First-principles data

Ca3N2 (Ia-3); HSE06 hybrid DFT; calculated electronic band gap: 2.05 eV; vs experiment: band gap = 1.55 eV (α, anti-bixbyite)
ordered Rb₀.₂Na₀.₈Br (C2/m); HSE06 hybrid DFT; calculated electronic band gap: 5.35 eV
Co₃Pd₃Pt₂ (Cmmm); r2SCAN meta-GGA; calculated electronic band gap: 0.00 eV
C7H10N2O5 (P21); HSE06 hybrid DFT; calculated electronic band gap: 5.79 eV